1. rhombohedral CrCaF$_6$ [R$\bar{3}$]: Boltzmann equation in the hybrid HSE06 mean ratio of phonon linewidth to phonon frequency at 300 K from the Boltzmann equation with HSE06 force constants 15.50 %
2. ZrGeO4 [I41/a]: the Bethe-Salpeter equation (on r2SCAN's bands, from G0W0's gap) calculated optical gap (first bright exciton, based on the G₀W₀ band gap) 5.78 eV